Calculated properties

| formula | case | functional | remark | result |
|---|---|---|---|---|
| reaction cyclo[C(CH3)N(CH3)SiN(CH3)]* → SiN(C(CH3)(NCH3))(CH3)* on Ru(10-11) | - | r2SCAN+rVV10//rev-vdW-DF2 | the same calculation in rev-vdW-DF2 missed its lab check | activation barrier relative to the adsorbed reactant 0.18 eV |
| amorphous InGaZnO4 | Zn atom (neighbours O at 1.94, 2.02, 2.08 and 2.24 Å; H at 1.78 Å; nearest metal Zn at 2.93 Å; 1.78 Å from the defect) at interstitial H (charge -1; as H on metal; nearest metals Zn at 1.8 Å, Ga at 1.8 Å, In at 2.1 Å, In at 2.7 Å and Zn at 3.1 Å) | r2SCAN ΔSCF | not checked against measurements; a learned potential made the glass; usually not the lowest form at this charge; without the cell's charged background, about 0.2 eV higher per unit of positive charge | Zn 2p chemical shift in binding energy, referenced to the average of all Zn sites in the defect-free film -0.56 eV |